Simulation summary

Compound; Space group; Method; Electron eff. mass (ab plane) [mₑ]; Conduction-band effective mass along c [mₑ]
Ba₄Ge₃S₉Cl₂; P6₃; r2SCAN+rVV10; 1.7; 0.46